At the r2SCAN+rVV10 level, Re2S3Te (Pm) shows a density of states within about 0.2 eV of the Fermi level of 0.296 states/eV per atom.